DFT results

According to PBEsol ΔSCF on r2SCAN+rVV10 geometries, a surface O atom (bonded to H and Si; donating an H bond to O; 0.8 Å below the adsorbate-free surface's top heavy atom) beside reacted tBuCOOH (split into C5H9O2 (on Si) and H (on O)) on dried a-SiO2 slab with a free OH coverage of 1.4 nm⁻² and strained Si exposed at the surface (surface concentration Γ = 0.69 nm⁻²) (remark: its lab check passed, but had no case like this; one small patch, and a learned potential made the glass; the surface is metastable, as it has a lower form; other products may be lower) has a core-level O 1s binding energy (from the vacuum level of the adsorbate-free surface, calibrated to one measured line) of 537.97 eV and a core-level O 1s binding-energy shift (relative to the substrate's own line) of -0.21 eV.
At the PBEsol ΔSCF on r2SCAN+rVV10 geometries level, an O atom (bonded to H and C; donating an H bond to O) of intact adsorbed EtCOOH on amorphous HfO2 with 6.7 OH per nm² (coverage 0.84 per nm²) (remark: its lab check passed, but had no case like this; one small patch, and a learned potential made the glass) shows a core-level O 1s binding energy (from the vacuum level of the adsorbate-free surface, calibrated to one measured line) of 538.18 eV and a core-level O 1s binding-energy shift (relative to the substrate's own line) of 3.66 eV.
At the HSE06 ΔSCF on r2SCAN+rVV10 geometries level, an O atom (in C9H21O3Ti; bonded to C and Ti; accepting an H bond from O; one of 3 alike) of the adsorbed product of the step O-H* + Ti(OiPr)4 → O-Ti(OiPr)3* + iPrOH on surface-hydroxylated (0001) α-Al2O3 (areal density of bridging OH = 15.3 nm⁻²) (surface concentration Γ = 0.73 nm⁻²) (remark: its lab check passed, but had no case like this; the product may have lower forms) shows a core-level O 1s binding energy (from the vacuum level of the adsorbate-free surface, calibrated to one measured line) of 534.85 eV and a core-level O 1s binding-energy shift (relative to the substrate's own line) of 0.69 eV.